DFT results

TiAuF6 (Fm-3m, cubic), on the lattice of HfAuF6
functional: DFT-r2SCAN
density of states N(E) averaged over approximately EF ± 0.2 eV: 0.740 states/eV per atom